We ran r2SCAN+rVV10 with HSE06 band edges on orthorhombic InVO₄(011) on orthorhombic Ta₃N₅(110) and found that its valence offset (film less substrate) is -2.53 eV and its conduction offset (film less substrate) is -0.119 eV. When cubic NaCl(100) on top of cubic Si(111), lattice match 4 is calculated with r2SCAN+rVV10, the shortest distance across is 2.30 Å. We ran r2SCAN+rVV10 on Pm-3m ThRh3(110) on Pm-3m TlBr(110) (remark: this method failed a lab check: work of separation) and found that its work of separation is 1.84 J/m². We ran r2SCAN+rVV10 with HSE06 band edges on Pt(001)/quartz-type SiO₂(0001) and found that its electron barrier is 3.32 eV. Measurements on Pt on SiO2 (amorphous) find a Schottky barrier for electrons of 4.5 eV (film, metal-SiO2-Si(100) tunnel diodes, oxide 2-4 nm, mean value, C-V curves).